| compound | space group | case | functional | result |
|---|---|---|---|---|
| TiSiC2 | R3m, rhombohedral | - | PET-OMat-S (machine-learned potential) | min. optical phonon freq. at Γ (imag. as negative) 152.1 1/cm |
| CaTl2Si2 | P4mm, tetragonal | -1% biaxial strain parallel to (110) | revPBE+D3(BJ) | ΔE vs. the undeformed cell 1.234 meV atom⁻¹; direction-averaged in-plane stress σip (positive for tension) -0.704 GPa |